Simulation summary

Crystal, Case, Functional, Remark, Result
amorphous In-Ga-Zn oxide (In:Ga:Zn = 2:1:1), "O atom (bonded to 1 Ga and 3 Zn; 3.74 Å from the defect) at interstitial H (charge -1; as a hydroxyl; nearest metals Ga at 2.4 Å, Ga at 2.7 Å, In at 2.7 Å, Ga at 2.8 Å and Ga at 3.1 Å)", r2SCAN meta-GGA, "such values missed their lab check; a learned potential made the glass; the structure isn't a minimum in HSE06; it may ionize in a larger cell; metals trap two of the electrons, and in HSE06 such forms are almost never as stable as charge +1", ¹⁷O NMR quadrupolar coupling parameter C_Q -2.88 MHz; quadrupole asymmetry parameter η 0.19
amorphous phase of In-Ga-Zn-O with 2:1:2 cation stoichiometry, "O atom (bonded to 2 In and 1 Zn at 1.90 to 2.22 Å), sample 4, generated by quenching, no defect introduced", HSE06 on r2SCAN geometries, "such values missed their lab check; a learned potential made the glass; the sign means little, as η is near 1", ¹⁷O NMR quadrupolar coupling parameter C_Q -5.81 MHz